compound, symmetry, system, theory, remark, result
"Pca2₁ Hf0.5Zr0.5O2 with 6.25% Al on cation sites, compensated by vacancies on 1.56% of O sites", -, "clamped to the polar phase's (111) plane at +3% biaxial strain, in its own lowest orientation, one quasi-random Hf15Zr15Al2O63 cell", r2SCAN+rVV10, the best-oriented polar phase is strongly distorted, effective coordination number (ECN) of Al 5.3; average length of bonds to Al 1.921 Å; effective coordination number (ECN) of Hf 6.4; average length of bonds to Hf 2.131 Å; effective coordination number (ECN) of Zr 6.3; average length of bonds to Zr 2.139 Å
a Si dangling bond (backed by three N) near the interface of Si3N4 on the polar faces of GaN, -, "5.1 Å into the amorphous Si3N4 from interface 2, the N face, (000-1), of GaN against Si3N4, total charge 0, reaction: among the atoms of Si-H + NH3, a step that breaks Si-H, Si-H and N-H and forms Si-H, Si-H and H-N", r2SCAN + harmonic transition-state theory, "one path at one site in one model; a more direct path may be much lower; only H's modes are counted, with one too many at the saddle; no tunnelling; not checked against measurements", "forward H/D kinetic isotope effect at 125 °C 1.7; forward H/D kinetic isotope effect at 400 °C 1.2; kr,H/kr,D at 125 °C 1.7; kr,H/kr,D at 400 °C 1.2"
Si2N2O, Cmc21, "N on O's site next to a vacancy of O, charge +2, spin 1/2, about Cs symmetry, nucleus: Si with 1 O at 1.62 Å and 3 N at 1.72 to 1.73 Å, 3.22 Å from the atom with the most spin, mean of 2 alike", r2SCAN on HSE06 geometries, -, local spin population from Voronoi analysis 0.000 electrons
"He–S pair (neutral atoms, isolated)", -, "lowest electronic state found, the interaction energy over the bare nuclei's repulsion", scalar-relativistic r2SCAN, not checked against measurements, Coulomb screening function at an internuclear distance of 2 Å 0.00244; Coulomb screening function at an internuclear distance of 2.2 Å 0.00135; Coulomb screening function at an internuclear distance of 2.4 Å 0.000731; Coulomb screening function at an internuclear distance of 2.6 Å 0.000385; Coulomb screening function at an internuclear distance of 2.8 Å 0.000199
gaseous VF5⁻, -, "doublet, anion of: vanadium pentafluoride", ωB97X-D3(BJ), -, ZPE correction 0.288 eV; lowest normal-mode frequency (harmonic) 61 cm-1; highest harmonic frequency 733 cm-1
tetragonal ZrO2, -, Na interstitial defect, r2SCAN with HSE06 band edges, a lower state may be missing; a further charge may be stable, most positive stable charge state 1 e; lower limit of the stable charge states 0.00 e
bare Cu(111), -, "inhibitor layer of 1-hexyne (bound by BuCCH → C6H9* + ½ H2), 1.48 nm² cell", RPBE//r2SCAN+rVV10, r2SCAN+rVV10 missed its lab check on layers' densities and losses, reaction energy per additional molecule on increasing the coverage from 4 to 4.7 nm⁻² 0.34 eV; reaction energy per additional molecule on increasing the coverage from 4.7 to 5.4 nm⁻² 0.52 eV; reaction energy per additional molecule on increasing the coverage from 5.4 to 6.1 nm⁻² -0.26 eV; reaction energy per additional molecule on increasing the coverage from 6.1 to 6.7 nm⁻² 4.81 eV
In-substituted wurtzite GaN (8.33% cation-site substitution), -, "(0001) film at 0% biaxial strain, one quasi-random Ga44In4N48 cell, single domain", DFT (LDA), not checked against measurements, "e33 0.86 C/m²; e31 -0.48 C/m²; e15 -0.33 C/m²; substrate-clamped piezoelectric coefficient (e31,f) -0.71 C/m²"
CsK2, P63/mmc, r2SCAN structure, LAK, -, "ρ₀λ product along a (constant mean free path approximation) 38.8 ×10⁻¹⁶ Ω m²; (ρ₀λ)_c, constant mean free path 35.4 ×10⁻¹⁶ Ω m²; ρλ product (constant mean free path, from the direction-averaged conductivity) 37.6 ×10⁻¹⁶ Ω m²"
P2O5-SiO2 glass with an atomic ratio Si:P of 8:1 (model composition Si32P4O74), -, "one Ne atom, at one cell's lowest site, centred 2.95 Å from the nearest atom of the undisturbed glass, closest contact Ne to O 2.96 Å", rev-vdW-DF2 on r2SCAN+rVV10 geometries, not checked against measurements; the glass is a bond-switching model, "gas insertion energy E_ins (w.r.t. the free gas, negative for binding) -0.09 eV"
low-density amorphous InGaZnO4 (5.53 g/cm³), -, "O atom (bonded to 1 In, 1 Ga and 1 Zn; to 1 Ga and 2 Zn without the defect; 3.98 Å from the defect) at interstitial H (charge +1; as a hydroxyl; nearest metals In at 2.6 Å, In at 2.6 Å, In at 2.7 Å, Ga at 2.8 Å and Ga at 2.8 Å)", DFT (r2SCAN), such values missed their lab check; a learned potential made the glass; includes a lasting rearrangement of the glass, ¹⁷O NMR quadrupolar coupling parameter C_Q 5.41 MHz; electric field gradient asymmetry parameter 0.73
adsorbed methanol on the bare (110) surface of tungsten, -, "coverage 0.88 per nm², intact", r2SCAN+rVV10, -, shortest adsorbate–surface O–W distance 2.22 Å; largest change in C-O bond length on adsorption 0.026 Å; largest change in O-H bond length on adsorption 0.009 Å; largest change in C-H bond length on adsorption -0.008 Å
the reaction Mo(C2H4)Cl3* → MoCl3* + C2H4* on Mo(110), -, -, harmonic transition-state theory on optB88-vdW//rev-vdW-DF2, the same calculation in rev-vdW-DF2 missed its lab check on barriers; further bonds break past the saddle, "log10 of the rate constant of the forward reaction in s⁻¹ at 200 °C 7.1; log10 of the rate constant of the forward reaction in s⁻¹ at 300 °C 8.2; log10 of the rate constant of the forward reaction in s⁻¹ at 400 °C 8.9; log10(k_rev/s⁻¹) at 300 °C, per site at unit coverages 12.2"
clean Ru(0001), -, "O atom (bonded to C and Si, and to Ru of the surface) of intact adsorbed SiMe3(OMe), coverage 0.99 per nm²", RPBE ΔSCF on r2SCAN+rVV10 geometries, not checked against measurements, "core-level O 1s binding-energy shift (relative to O bonded to C and Si in gaseous SiMe3(OMe), after adding the adsorbate-free surface's work function) -0.15 eV"
enargite-type Cu3SbS4, -, "r2SCAN structure, axes c < b < a", r2SCAN + Boltzmann transport with a constant mean free path, "not checked against measurements; its Fermi surface is small, so slight doping could change this greatly; it has a gap, or nearly one, in some functional, so may be no metal", "Δρ⊥/ρ0 (orbital, averaged over three axes, Bλ = 100 T·nm) 5.5 %; Δρ⊥/ρ0 (orbital, averaged over three axes, Bλ = 1000 T·nm) 220 %; longitudinal orbital MR ratio [ρ(B) − ρ(0)]/ρ(0) at Bℓ = 100 T nm, three-axis mean 0.42 %; longitudinal orbital MR ratio [ρ(B) − ρ(0)]/ρ(0) at Bℓ = 1000 T nm, three-axis mean 1.8 %"
C49 HfSi2, Cmcm, "(011) top surface, current in that plane and perpendicular to [100], single crystal with fully diffuse surfaces", r2SCAN + a Boltzmann size-effect model, not checked against measurements; its bulk resistivity comes from a calculation that missed its lab check, "ρ(295 K) of a square wire, w = h = 5 nm 125 μΩ cm; ρ(295 K) of a square wire, w = h = 10 nm 79.7 μΩ cm; ρ(295 K) of a square wire, w = h = 20 nm 56.6 μΩ cm"